{"compound": "Cl4InRb2Tl", "space_group": "P2/m", "method": "r²SCAN+rVV10 shifted to the HSE06 gap", "refractive index at long wavelengths": 1.82, "electronic permittivity": 3.32, "refractive index at 589 nm": 1.87, "birefringence at long wavelengths": 0.003, "birefringence at 589 nm": 0.002, "Abbe number": 21}
{"compound": "Na3PaV2Te6", "space_group": "C2/m", "method": "r²SCAN+rVV10 shifted to the HSE06 gap", "calculated onset above band gap [eV]": 0.17, "onset of direct absorption at 10 per μm [eV]": 2.20, "direct absorption at 589 nm [per μm]": 3.7, "efficiency of an ideal solar cell 0.5 μm thick by direct absorption [%]": 21.9}
{"compound": "Ge4Ni3TiY2", "space_group": "P-4m2", "method": "DFT-r2SCAN", "interband ε2 (3 eV)": 12, "interband ε2 (5 eV)": 9.8}
{"compound": "CaO12P3TiW", "space_group": "Cc", "method": "r²SCAN+U", "energy above hull [meV/atom]": 14, "density [g/cm³]": 3.85}